Calculated properties

r2SCAN predicts that CdZn2Te3 (Imm2) has a formation energy of -0.56 eV/atom.

r2SCAN gives Hf3Pd12Cd (P4/mmm) a formation energy of -0.76 eV/atom.

r2SCAN gives Ta5Sb4 (I4/m) a formation energy of -0.21 eV/atom.

r2SCAN+D4 predicts that ordered Ga0.75Al0.25Se (P63mc) has a formation energy of -0.72 eV/atom.

r2SCAN+rVV10 gives Cd(H2PO3)2·H2O (P-1) a formation energy of -1.46 eV/atom.

HSE06 gives La2N2S (C2/c) a formation energy of -1.66 eV/atom.

r2SCAN predicts that ScPd6Ga (Cmmm) has a formation energy of -0.67 eV/atom.

r2SCANh gives KCu7In8S16 (I-4) a formation energy of -0.69 eV/atom.